Simulation summary

- amorphous InGaZnO4 with a low mass density of 5.24 g cm⁻³, O atom (bonded to 2 Ga and 1 Zn; 3.72 Å from the defect) at interstitial H (charge +1; as a hydroxyl; nearest metals In at 2.6 Å, Zn at 2.7 Å, Zn at 2.7 Å, Zn at 2.7 Å and Ga at 3.3 Å): DFT (r2SCAN) (remark: not checked against measurements; a learned potential made the glass; without the cell's charged background, about 0.2 eV higher per unit of positive charge; with the core hole its sign may differ) initial-state chemical shift of the O 1s binding energy from its mean in the defect-free film -0.10 eV, defect-induced initial-state shift in the O 1s binding energy of the same atom 0.09 eV